Relaxed structures from a DFT study of these cases:
- a Si dangling bond (backed by three O) with P in place of the Si near the interface of SiO2 on Si0.5Ge0.5(001) strained to Si
- a Si dangling bond (backed by three O) near the interface of SiO2 on Si0.5Ge0.5(001) strained to Si

They can include metastable forms and reference structures, such as a clean host or a free molecule. Learned potentials proposed many of the starting structures, and made any amorphous part.

A periodic cell (Ge44H5O69PSi88, charge -2), relaxed in r2SCAN:
207
Lattice="10.8886 0 0 0 10.8886 0 0.5626 0.159 30.5215" pbc="T T T"
O 2.869 8.158 0.105
O 8.386 2.666 0.224
Si 1.696 7.097 0.604
Si 3.933 9.318 0.633
Si 1.357 1.236 0.713
Si 4.402 4.155 0.652
Si 7.285 1.557 0.77
Si 7.523 7.365 0.77
Si 9.155 9.119 0.752
Si 9.452 3.768 0.855
Si 2.789 5.39 1.868
Ge 5.625 8.232 1.937
Si 8.325 5.491 1.989
Ge 0.148 8.249 1.975
Si 2.824 10.87 2.017
Ge 5.733 2.816 2.062
Si 8.272 10.818 2.112
Ge 0.09 2.587 2.178
Ge 4.203 6.764 3.307
Ge 4.228 1.392 3.368
Si 1.534 4.055 3.38
Ge 9.718 6.794 3.43
Si 1.503 9.553 3.447
Si 7.045 4.168 3.481
Si 6.886 9.545 3.482
Ge 9.597 1.253 3.584
Si 2.882 8.172 4.744
Si 2.89 2.767 4.785
Ge 0.175 5.372 4.842
Ge 5.566 5.43 4.833
Si 8.309 8.196 4.783
Si 8.319 2.776 4.866
Ge 0.147 10.799 4.939
Ge 5.541 10.884 4.873
Ge 1.562 1.378 6.231
Si 4.198 4.077 6.235
Ge 1.582 6.797 6.21
Ge 6.994 6.823 6.228
Si 4.159 9.498 6.224
Ge 6.975 1.386 6.255
Si 9.669 4.057 6.27
Si 9.609 9.47 6.276
Si 2.874 5.404 7.636
Si 8.302 5.393 7.614
Ge 0.156 8.16 7.631
Ge 5.585 8.212 7.632
Si 2.844 10.835 7.624
Si 8.291 10.848 7.638
Ge 0.167 2.742 7.667
Ge 5.587 2.77 7.651
Ge 4.182 1.348 9.015
Ge 9.647 6.761 9.028
Si 1.522 9.513 9.043
Ge 9.632 1.34 9.062
Si 1.562 4.073 9.058
Si 6.997 4.084 9.054
Ge 4.203 6.8 9.057
Si 6.962 9.54 9.055
Si 2.896 2.74 10.446
Ge 11.042 5.373 10.449
Si 2.862 8.206 10.446
Si 8.308 8.168 10.391
Ge 5.56 10.874 10.44
Si 8.312 2.752 10.465
Ge 5.612 5.402 10.463
Ge 11.03 10.823 10.469
Ge 1.575 1.34 11.847
Ge 1.558 6.765 11.843
Si 9.605 9.466 11.822
Si 4.17 9.563 11.848
Ge 6.931 1.389 11.871
Si 4.232 4.058 11.865
Si 9.668 4.058 11.879
Ge 7.02 6.802 11.862
Ge 11.085 2.727 13.249
Si 2.92 5.393 13.245
Ge 10.973 8.109 13.206
Ge 5.597 8.245 13.19
Si 8.232 10.788 13.172
Si 8.347 5.401 13.279
Si 2.871 10.871 13.316
Ge 5.574 2.787 13.371
Ge 9.618 1.24 14.495
Ge 4.271 6.845 14.616
Si 1.468 9.435 14.557
Si 1.606 4.068 14.651
Si 7.033 4.142 14.745
Si 6.926 9.533 14.674
Ge 4.173 1.39 14.822
Ge 9.648 6.769 14.758
Si 10.937 10.704 15.855
Si 8.388 2.649 15.959
Si 2.81 8.161 15.965
Ge 11.143 5.38 16.09
Ge 5.825 5.706 16.111
Si 8.278 8.232 16.078
Si 3.034 2.994 16.215
Ge 5.63 10.886 16.176
O 1.084 0.86 16.59
Si 10.092 3.597 17.239
Si 7.333 1.159 17.417
Si 4.242 4.604 17.352
Si 1.843 6.574 17.397
Si 3.99 9.593 17.354
Si 9.445 9.746 17.368
Si 0.818 1.991 17.712
O 2.312 2.639 17.713
Ge 6.956 7.174 17.77
O 3.083 5.633 17.934
O 8.425 10.923 17.939
H 3.087 10.534 18.077
O 5.031 3.975 18.642
H 9.668 3.982 18.6
O 6.833 2.007 18.733
O 1.13 7.203 18.732
O 10.009 8.963 18.714
Si 5.351 8.544 18.883
O 0.367 1.204 19.063
Si 6.343 3.404 19.38
O 7.567 4.476 19.451
O 9.617 6.416 19.499
Si 10.658 7.672 19.454
Si 8.026 6.037 19.65
O 5.94 9.843 19.741
O 4.77 7.527 20.058
Si 10.947 1.237 20.637
O 5.868 3.106 20.889
O 9.354 1.171 20.994
O 11.07 8.145 20.957
O 0.676 2.61 21.198
O 7.755 6.348 21.247
Si 5.652 10.408 21.23
O 4.662 0.794 21.31
O 0.725 10.786 21.284
O 3.271 2.983 21.513
Si 4.731 2.355 21.74
Si 4.58 7.675 21.658
O 7.056 10.888 21.848
O 1.596 4.98 21.914
Si 10.958 9.442 21.913
O 3.051 7.284 22.025
Si 8.61 0.256 22.117
Si 1.797 3.36 22.074
O 4.948 9.205 22.073
O 9.376 9.719 22.169
O 5.534 6.68 22.498
Si 7.037 6.121 22.682
Si 2.333 6.086 22.837
O 7.018 4.558 23.136
O 5.212 2.555 23.279
O 0.803 9.173 23.325
O 8.739 0.988 23.545
O 1.55 2.841 23.583
O 3.474 5.251 23.625
O 1.337 6.697 23.95
O 7.735 6.965 23.88
Si 6.219 3.522 24.104
H 2.013 3.245 24.324
Si 0.675 8.067 24.494
O 10.024 7.778 24.799
Si 8.1 1.222 25.003
O 7.208 2.574 24.959
O 5.37 4.412 25.16
Si 3.937 5.145 25.161
Si 8.588 7.222 25.231
O 7.207 10.808 25.422
O 2.785 4.219 25.831
O 4.036 6.616 25.808
O 1.375 8.561 25.86
O 9.339 1.464 26.008
O 8.752 5.815 26.03
O 7.926 8.361 26.185
O 5.413 8.875 26.224
Si 6.874 9.574 26.435
O 0.772 2.734 26.641
P 2.201 9.58 26.825
Si 4.509 7.706 26.913
Si 10.185 2.244 27.139
Si 2.05 3.594 27.132
O 9.363 3.606 27.508
Si 8.972 5.19 27.517
O 3.174 8.44 27.515
O 3.118 2.64 27.872
O 5.261 4.196 27.907
O 6.922 10.201 27.928
O 5.365 6.876 28.019
O 1.093 9.803 27.986
O 1.629 4.819 28.079
O 5.394 1.478 28.229
O 10.176 6.033 28.223
O 10.433 1.146 28.307
O 7.575 5.378 28.301
Si 4.584 2.846 28.53
Si 5.994 5.486 28.598
Si 6.159 0.262 29.007
Si 11.108 10.732 29.028
Si 0.588 5.549 29.084
O 9.986 9.775 29.692
O 1.402 6.743 29.797
O 5.094 10.237 29.814
H 7.773 7.285 29.861
O 7.246 0.956 29.965
O 4.489 3.134 30.113
O 10.936 4.455 30.126
O 1.147 0.335 30.237
O 5.739 5.415 30.196
H 2.498 2.386 30.329

A periodic cell (Ge44H5O69PSi88), relaxed in r2SCAN:
207
Lattice="10.8886 0 0 0 10.8886 0 0.5626 0.159 30.5215" pbc="T T T"
O 2.866 8.149 0.124
O 8.377 2.661 0.232
Si 4.399 4.152 0.622
Si 1.69 7.081 0.583
Si 3.936 9.313 0.614
Si 1.341 1.217 0.683
Si 7.518 7.345 0.743
Si 9.158 9.106 0.731
Si 7.278 1.542 0.75
Si 9.455 3.765 0.828
Si 2.795 5.386 1.862
Ge 5.627 8.216 1.923
Ge 5.725 2.805 2.041
Si 8.326 5.489 1.982
Ge 0.148 8.232 1.964
Si 2.822 10.868 2.002
Si 8.276 10.816 2.101
Ge 0.097 2.589 2.159
Ge 4.206 6.757 3.295
Ge 4.227 1.385 3.353
Si 1.528 4.057 3.376
Ge 9.719 6.786 3.422
Si 1.497 9.55 3.432
Si 7.029 4.16 3.466
Si 6.881 9.541 3.47
Ge 9.611 1.249 3.559
Si 2.882 8.168 4.739
Si 2.89 2.758 4.782
Ge 0.175 5.38 4.839
Ge 5.559 5.431 4.824
Si 8.309 8.185 4.787
Si 8.322 2.76 4.853
Ge 0.146 10.802 4.929
Ge 5.539 10.89 4.862
Ge 1.551 1.378 6.222
Ge 6.965 1.387 6.245
Si 4.197 4.078 6.23
Ge 1.573 6.804 6.206
Ge 6.976 6.82 6.219
Si 4.16 9.505 6.215
Si 9.667 4.061 6.255
Si 9.614 9.476 6.271
Si 2.874 5.417 7.639
Si 8.303 5.404 7.617
Ge 0.153 8.159 7.638
Ge 5.582 8.21 7.632
Si 2.843 10.848 7.625
Si 8.294 10.861 7.643
Ge 0.164 2.739 7.665
Ge 5.586 2.767 7.655
Ge 4.182 1.353 9.015
Ge 9.652 6.761 9.032
Si 1.514 9.522 9.045
Ge 9.639 1.345 9.066
Si 1.552 4.078 9.055
Si 6.987 4.091 9.058
Ge 4.208 6.805 9.059
Si 6.952 9.546 9.054
Si 2.891 2.742 10.448
Si 8.304 8.167 10.396
Si 8.309 2.753 10.473
Ge 5.607 5.416 10.474
Ge 11.037 5.38 10.456
Si 2.859 8.206 10.452
Ge 11.029 10.839 10.478
Ge 5.555 10.89 10.45
Ge 1.543 6.779 11.848
Si 9.6 9.478 11.821
Ge 1.565 1.356 11.858
Ge 6.918 1.402 11.878
Si 4.225 4.07 11.871
Si 9.667 4.064 11.888
Ge 7.011 6.814 11.873
Si 4.173 9.57 11.86
Ge 10.962 8.115 13.215
Ge 5.591 8.246 13.207
Si 8.223 10.804 13.178
Ge 11.074 2.727 13.271
Si 2.914 5.412 13.259
Si 8.346 5.416 13.292
Si 2.869 10.888 13.328
Ge 5.566 2.794 13.379
Ge 9.607 1.246 14.509
Ge 4.272 6.85 14.63
Si 1.461 9.443 14.561
Si 1.596 4.078 14.662
Si 7.025 4.149 14.75
Si 6.92 9.54 14.68
Ge 4.177 1.395 14.831
Ge 9.647 6.778 14.77
Si 10.939 10.72 15.869
Si 8.38 2.658 15.973
Si 2.805 8.166 15.973
Ge 11.133 5.385 16.106
Ge 5.822 5.713 16.128
Si 8.274 8.239 16.092
Si 3.029 2.996 16.226
Ge 5.622 10.887 16.189
O 1.087 0.89 16.572
Si 10.086 3.603 17.258
Si 7.322 1.166 17.432
Si 4.24 4.603 17.367
Si 1.834 6.583 17.41
Si 3.98 9.598 17.366
Si 9.448 9.754 17.385
Si 0.814 1.995 17.726
O 2.306 2.651 17.718
Ge 6.952 7.185 17.785
O 3.075 5.636 17.921
O 8.419 10.93 17.927
H 3.064 10.55 18.056
O 5.028 3.976 18.647
H 9.657 3.995 18.612
O 6.823 2.013 18.738
O 1.126 7.215 18.735
O 10.011 8.968 18.716
Si 5.342 8.553 18.901
O 0.354 1.183 19.05
Si 6.338 3.41 19.398
O 7.562 4.483 19.433
O 9.614 6.424 19.492
Si 10.657 7.679 19.472
Si 8.029 6.036 19.663
O 5.935 9.855 19.735
O 4.767 7.527 20.057
Si 10.95 1.235 20.636
O 5.87 3.115 20.9
O 9.358 1.173 20.992
O 11.069 8.151 20.966
O 0.687 2.618 21.155
O 7.751 6.345 21.247
Si 5.654 10.415 21.236
O 4.667 0.8 21.307
O 0.734 10.789 21.283
O 3.274 2.989 21.513
Si 4.575 7.676 21.664
Si 4.729 2.358 21.752
O 7.064 10.888 21.841
O 1.595 4.987 21.896
Si 10.966 9.451 21.927
O 3.046 7.289 22.02
Si 8.615 0.263 22.122
Si 1.793 3.366 22.058
O 4.951 9.205 22.067
O 9.386 9.728 22.181
O 5.531 6.676 22.493
Si 7.032 6.116 22.687
Si 2.329 6.086 22.83
O 7.016 4.554 23.139
O 5.213 2.55 23.288
O 0.816 9.177 23.335
O 8.735 1.002 23.546
O 1.522 2.841 23.558
O 3.472 5.249 23.613
O 1.335 6.694 23.946
O 7.73 6.965 23.877
Si 6.219 3.52 24.112
H 1.992 3.23 24.304
Si 0.675 8.062 24.494
O 10.022 7.779 24.793
Si 8.092 1.22 25.004
O 7.204 2.574 24.974
Si 3.93 5.139 25.149
O 5.367 4.414 25.162
Si 8.589 7.219 25.224
O 7.2 10.8 25.41
O 2.781 4.204 25.815
O 4.02 6.607 25.809
O 1.367 8.544 25.872
O 9.324 1.443 26.025
O 8.755 5.808 26.022
O 7.923 8.349 26.185
O 5.407 8.865 26.213
Si 6.869 9.562 26.416
O 0.764 2.719 26.633
P 2.195 9.569 26.819
Si 4.501 7.701 26.903
Si 10.179 2.234 27.136
Si 2.044 3.581 27.109
O 9.365 3.599 27.516
Si 8.968 5.181 27.503
O 3.175 8.44 27.519
O 3.11 2.63 27.864
O 5.255 4.19 27.906
O 6.917 10.19 27.915
O 5.357 6.874 28.018
O 1.094 9.792 27.999
O 1.628 4.808 28.063
O 5.394 1.477 28.235
O 10.166 6.027 28.226
O 10.438 1.147 28.323
O 7.574 5.374 28.297
Si 4.573 2.841 28.515
Si 5.992 5.484 28.578
Si 6.158 0.251 28.985
Si 11.094 10.716 29.018
Si 0.587 5.538 29.056
O 9.962 9.756 29.68
O 1.401 6.728 29.788
H 7.779 7.27 29.834
O 5.093 10.23 29.806
O 7.246 0.926 29.963
O 4.462 3.132 30.106
O 10.948 4.448 30.118
O 5.743 5.411 30.187
O 1.102 0.285 30.277
H 2.47 2.343 30.271

A periodic cell (Ge44H5O69PSi88), relaxed in HSE06:
207
Lattice="10.8886 0 0 0 10.8886 0 0.5626 0.159 30.5215" pbc="T T T"
O 2.875 8.142 0.143
O 8.376 2.662 0.254
Si 4.406 4.16 0.628
Si 1.7 7.073 0.595
Si 3.942 9.305 0.631
Si 1.347 1.201 0.689
Si 9.169 9.104 0.74
Si 7.28 1.54 0.76
Si 9.454 3.762 0.845
Si 7.53 7.342 0.764
Si 2.808 5.389 1.875
Ge 5.636 8.212 1.936
Ge 5.723 2.8 2.047
Si 8.328 5.484 2.002
Ge 0.152 8.225 1.974
Si 2.817 10.851 2.015
Si 8.28 10.812 2.106
Ge 0.109 2.584 2.161
Ge 4.213 6.756 3.308
Ge 4.223 1.38 3.357
Si 1.538 4.054 3.379
Ge 9.723 6.783 3.433
Si 1.499 9.54 3.446
Si 7.028 4.154 3.474
Si 6.888 9.539 3.477
Ge 9.616 1.247 3.562
Si 2.886 8.164 4.748
Si 2.893 2.755 4.786
Ge 0.183 5.375 4.842
Ge 5.562 5.426 4.833
Si 8.313 8.184 4.792
Si 8.325 2.757 4.854
Ge 0.146 10.797 4.934
Ge 5.54 10.888 4.864
Ge 1.553 1.375 6.224
Ge 6.969 1.384 6.247
Si 4.197 4.075 6.235
Ge 1.577 6.798 6.211
Ge 6.98 6.817 6.223
Si 4.162 9.504 6.218
Si 9.669 4.058 6.255
Si 9.613 9.473 6.276
Si 2.877 5.412 7.644
Si 8.307 5.399 7.616
Ge 0.155 8.155 7.636
Ge 5.583 8.209 7.633
Si 2.845 10.844 7.625
Si 8.294 10.857 7.645
Ge 0.164 2.737 7.665
Ge 5.589 2.765 7.654
Ge 4.184 1.352 9.014
Ge 9.653 6.758 9.031
Si 1.515 9.519 9.042
Ge 9.637 1.343 9.066
Si 1.553 4.075 9.055
Si 6.99 4.089 9.055
Ge 4.208 6.804 9.06
Si 6.954 9.544 9.054
Si 2.892 2.74 10.444
Si 2.857 8.206 10.45
Si 8.304 8.165 10.391
Ge 5.557 10.888 10.448
Si 8.308 2.751 10.47
Ge 5.61 5.413 10.469
Ge 11.039 5.379 10.454
Ge 11.03 10.835 10.473
Ge 1.543 6.779 11.848
Si 9.598 9.476 11.813
Ge 1.566 1.353 11.851
Ge 6.917 1.402 11.877
Si 4.224 4.068 11.862
Si 9.664 4.064 11.881
Ge 7.01 6.813 11.867
Si 4.169 9.571 11.854
Si 2.917 5.409 13.25
Ge 10.959 8.117 13.212
Ge 5.586 8.245 13.195
Si 8.224 10.798 13.17
Ge 11.072 2.726 13.258
Si 8.344 5.414 13.283
Si 2.868 10.885 13.322
Ge 5.56 2.793 13.373
Ge 9.61 1.244 14.497
Si 1.595 4.075 14.645
Ge 4.269 6.849 14.622
Si 1.462 9.445 14.558
Si 7.021 4.15 14.738
Si 6.915 9.538 14.668
Ge 4.171 1.393 14.825
Ge 9.639 6.778 14.76
Si 10.935 10.719 15.862
Si 8.376 2.656 15.95
Si 2.803 8.164 15.967
Ge 11.133 5.383 16.081
Ge 5.821 5.714 16.118
Si 8.257 8.233 16.08
Si 3.016 2.995 16.215
Ge 5.62 10.882 16.177
O 1.073 0.873 16.594
Si 10.079 3.605 17.228
Si 4.232 4.601 17.35
Si 7.321 1.168 17.412
Si 1.83 6.577 17.394
Si 3.982 9.594 17.36
Si 9.435 9.748 17.361
Si 0.802 2.002 17.721
O 2.292 2.655 17.699
Ge 6.944 7.182 17.783
O 3.07 5.634 17.901
O 8.417 10.931 17.899
H 3.067 10.548 18.043
O 5.028 3.974 18.622
H 9.638 4.015 18.573
O 6.823 2.021 18.71
O 1.111 7.205 18.712
O 10.002 8.955 18.68
Si 5.336 8.555 18.903
O 11.227 1.227 19.062
Si 6.332 3.409 19.379
O 7.554 4.482 19.427
Si 10.648 7.679 19.45
O 9.606 6.427 19.49
Si 8.026 6.031 19.662
O 5.923 9.857 19.734
O 4.766 7.535 20.062
Si 10.94 1.258 20.646
O 5.852 3.109 20.875
O 11.069 8.171 20.933
O 9.352 1.193 21.009
O 0.678 2.632 21.182
O 7.751 6.331 21.246
Si 5.646 10.419 21.232
O 4.658 0.801 21.301
O 0.722 10.803 21.272
O 3.264 2.99 21.515
Si 4.72 2.358 21.738
Si 4.581 7.684 21.668
O 7.057 10.894 21.828
O 1.597 4.99 21.923
Si 10.955 9.461 21.902
O 3.058 7.286 22.024
Si 8.606 0.263 22.117
Si 1.792 3.371 22.075
O 4.946 9.215 22.067
O 9.375 9.729 22.147
O 5.549 6.702 22.499
Si 7.04 6.12 22.69
Si 2.334 6.096 22.843
O 6.999 4.562 23.145
O 5.213 2.551 23.268
O 0.794 9.184 23.311
O 8.727 0.969 23.555
O 1.535 2.839 23.572
O 3.472 5.263 23.63
O 1.344 6.721 23.95
O 7.761 6.957 23.873
Si 6.209 3.515 24.104
H 1.988 3.237 24.319
Si 0.678 8.088 24.487
O 10.034 7.792 24.814
Si 8.085 1.216 25.005
O 7.2 2.567 24.952
O 5.349 4.384 25.165
Si 3.927 5.132 25.162
Si 8.601 7.227 25.227
O 7.191 10.809 25.434
O 2.767 4.211 25.824
O 4.038 6.592 25.827
O 1.382 8.6 25.843
O 9.319 1.459 26.017
O 8.768 5.824 26.034
O 7.92 8.359 26.174
O 5.408 8.859 26.232
Si 6.865 9.564 26.427
O 0.768 2.71 26.649
P 2.209 9.584 26.824
Si 4.502 7.694 26.915
Si 10.176 2.233 27.135
Si 2.044 3.578 27.119
O 9.371 3.604 27.513
Si 8.977 5.186 27.508
O 3.166 8.431 27.507
O 3.122 2.639 27.865
O 5.279 4.184 27.917
O 6.906 10.187 27.928
O 5.353 6.868 28.034
O 1.097 9.801 27.99
O 1.622 4.793 28.081
O 10.175 6.023 28.237
O 10.422 1.133 28.311
O 5.391 1.477 28.265
O 7.582 5.385 28.297
Si 4.579 2.847 28.526
Si 6.002 5.483 28.586
Si 6.158 0.249 29.003
Si 11.094 10.714 29.013
Si 0.59 5.531 29.072
O 9.976 9.748 29.69
O 1.415 6.71 29.805
O 5.102 10.23 29.832
H 7.797 7.255 29.858
O 7.25 0.923 29.976
O 4.449 3.156 30.11
O 10.939 4.456 30.138
O 5.76 5.408 30.194
O 1.099 0.298 30.264
H 2.519 2.314 30.293
